Calculated properties

formula; space group; system; theory; remark; energy of substitution [eV]
monoclinic Hf4N8Zr3; #12; Sc atom occupying a Zr lattice site (site 2 of 2), 1 in 6; r2SCAN; doubtful; -0.5